First-principles data

According to DFT (PBEsol), yttrium and fluorine co-doped monoclinic ZrO2 (P21/c) with cation-site and anion-site dopant fractions of 12.5% and 6.25% respectively (relaxed lattice parameters and positions (zero stress), one Zr28Y4O60F4 SQS, no configurational averaging) has a tr(ε^S)/3 (static, relative) of 19.4, a lowest principal static dielectric constant at constant strain of 16.7, an intermediate principal static dielectric constant at constant strain of 20.4 and a highest principal component of the static clamped-strain permittivity of 21.3.